Compound, Symmetry, Theory, Cell volume per atom [Å³/atom]
Cs6Po2BrCl, P4mm, r2SCAN+rVV10, 51
Rb2PbMo2O8, R-3m, DFT-r2SCAN, 18